Simulation summary

| Compound | Symmetry | Case | Method | Remark | Result |
|---|---|---|---|---|---|
| trigonal Hf₂CrN₃ | P-3m1, no. 164 | Mn dopant on a Cr site (MnCr), 1 out of 8 | DFT-PBEsol | - | substitution energy E_sub 0.58 eV |
| tetragonal Sc₂Pt₄AlSi₃ | P-4m2, no. 115 | neutral Sc on the Pt site (ScPt) (site 3 of 3), pure-element reservoirs, 40-atom supercell | PET-OMat-S (machine-learned potential) | - | formation energy 3.53 eV |
| tetragonal BaCuAg₂In | I4mm, no. 107 | - | PET-OMat-S (machine-learned potential) | - | Hill shear modulus 10.15 GPa; aggregate Young's modulus Y (VRH) 28.40 GPa; C11 74.95 GPa; C12 25.13 GPa; C13 41.59 GPa; C33 55.99 GPa |
| monoclinic ZrSnPtSe₅S | Cm, no. 8 | - | r²SCAN+rVV10 | - | mean interatomic distance between sulfur and its 3 nearest neighbouring atoms 2.467 Å; mean interatomic distance between selenium and its 3 nearest neighbouring atoms 2.663 Å |
| hexagonal PtAu₃(11-20) | P-6m2, no. 187 | 7.0 Å thick film | DFT (LDA) | - | work function φ 5.36 eV |
| orthorhombic Al₅N₄P | Imm2, no. 44 | - | TM | doubtful: it includes the strain energy of another functional's geometry | ΔHf -1.10 eV/atom |
| tetragonal Fe₅GaP | P4/mmm, no. 123 | neutral Ga on the P site (GaP), supercell of 28 atoms | DFT-HSE06 | - | average DOS within approximately ±0.4 eV of the Fermi level 0.366 states/eV per atom; spin polarization ratio near the Fermi energy -16.30 %; net spin magnetic moment per cell 51.6 Bohr magnetons; largest atomic spin magnetic moment 2.810 Bohr magnetons |
| Hf3SnS4Se4 | P3m1 | Sb substituting for S (site 2 of 4), 1 in 12 | DD-r²SCANH | - | calculated ε(lowest unoccupied) − ε(highest occupied) 0.000 eV |